- the gas-phase oxidative addition PtCl2(CO) + SiH2Cl2 → PtH(SiHCl2)Cl2(CO): CCSD(T)//ωB97X-D3(BJ) (remark: the same calculation in ωB97M-V missed its lab check on transition metals' reaction enthalpies; a species has a lower, rearranged form) enthalpy of reaction at 298 K -133.1 kJ/mol
- gas-phase conversion of MoCl$_{5}$ to Mo(CH$_{3}$O)Cl$_{4}$ via protonolysis by CH$_{3}$OH with release of HCl: PBE0-D3(BJ)//ωB97X-D3(BJ) (remark: the same calculation in ωB97M-V missed its lab check on transition metals' reaction enthalpies) enthalpy of reaction at 298 K -37.3 kJ/mol
- metathesis reaction SiCl$_{4}$ + SiH(CH$_{3}$)$_{3}$ → SiHCl$_{3}$ + SiCl(CH$_{3}$)$_{3}$ in the gas phase: CCSD(T)//ωB97X-D3(BJ) (remark: not checked against measurements) enthalpy of reaction at 298 K -27.6 kJ/mol
- gas-phase reaction CF4 → CF3 + F: rev-vdW-DF2//PBE0-D3(BJ) reaction enthalpy at 298 K 546.4 kJ/mol
- gas-phase conversion of MoCl$_{4}$ to Mo(HCOO)Cl$_{3}$ via protonolysis by HCOOH with release of HCl: ωB97M-V//ωB97X-D3(BJ) (remark: this method missed its lab check on transition metals' reaction enthalpies) enthalpy of reaction at 298 K 7.7 kJ/mol, reaction Gibbs energy Δ$_{r}$G at 100 °C and 1 bar 13.7 kJ/mol, reaction Gibbs energy Δ$_{r}$G at 200 °C and 1 bar 14.8 kJ/mol, reaction Gibbs energy Δ$_{r}$G at 300 °C and 1 bar 15.6 kJ/mol, reaction Gibbs energy Δ$_{r}$G at 400 °C and 1 bar 16.3 kJ/mol
- IrCl(CO)$_{3}$ + SiCl$_{2}$ → Ir(SiCl$_{3}$)(CO)$_{3}$ (insertion, gas phase): CCSD(T)//ωB97X-D3(BJ) (remark: the same calculation in ωB97M-V missed its lab check on transition metals' reaction enthalpies) enthalpy of reaction at 298 K -215.4 kJ/mol
- the gas-phase reaction Ir(CH2CHCHCH2)Cp → IrCp + CH2CHCHCH2: ωB97M-V//PBE0-D3(BJ) (remark: not checked against measurements) reaction enthalpy at 298 K 450.8 kJ/mol
- gas-phase reaction GaH2(OtBu) → GaH + tBuOH: ωB97M(2)//PBE0-D3(BJ) (remark: not checked against measurements) reaction enthalpy at 298 K 130.9 kJ/mol
- gas-phase reaction Zn(C2H5)(hfac) → Zn(C2H5) + hfac, hfac: hexafluoroacetylacetonate: ωB97M-V//PBE0-D3(BJ) (remark: not checked against measurements) reaction enthalpy at 298 K 428.7 kJ/mol
- gas-phase reaction AsH2(NEtMe) → AsH2(NHMe) + C2H4: ωB97M-V//PBE0-D3(BJ) (remark: not checked against measurements) reaction enthalpy at 298 K 77.5 kJ/mol, Gibbs free energy of reaction at 298 K and 1 bar 29 kJ/mol, Gibbs free energy of reaction at 500 K and 1 bar -4 kJ/mol, Gibbs free energy of reaction at 700 K and 1 bar -38 kJ/mol
- the gas-phase reaction MoOCl4 + SiH3OH → Mo(OSiH3)(OH)Cl4, second reactant: a molecular model of a lone silanol, in its smallest model; surface modeled: silica: r2SCAN-D4//ωB97X-D3(BJ) (remark: not checked against measurements) enthalpy of reaction at 298 K 8.4 kJ/mol
- the gas-phase reaction WCl5 + SiH(OSiH3)3 → WHCl4 + SiCl(OSiH3)3, second reactant: a molecular model of a hydride; surface modeled: silica: ωB97M-V//ωB97X-D3(BJ) (remark: not checked against measurements; strong spin-orbit coupling is left out) enthalpy of reaction at 298 K -26.4 kJ/mol, reaction Gibbs energy Δ$_{r}$G at 100 °C and 1 bar -40.9 kJ/mol, reaction Gibbs energy Δ$_{r}$G at 200 °C and 1 bar -44.2 kJ/mol, reaction Gibbs energy Δ$_{r}$G at 300 °C and 1 bar -47.3 kJ/mol, reaction Gibbs energy Δ$_{r}$G at 400 °C and 1 bar -50.3 kJ/mol